DFT results

At the harmonic transition-state theory on optB88-vdW//rev-vdW-DF2 level, the reaction cyclo[CCCH2CH2CH(O)CH]* → CCH2CH2CH(O)CHC* on Ru(0001) (remark: the same calculation in rev-vdW-DF2 missed its lab check on barriers) shows a log10 of the forward rate constant in s⁻¹ (200 °C) of 9.1, a log10 of the forward rate constant in s⁻¹ (300 °C) of 9.8, a log10 of the forward rate constant in s⁻¹ (400 °C) of 10.2 and a log10 of the backward rate constant in s⁻¹ (300 °C) of 1.9.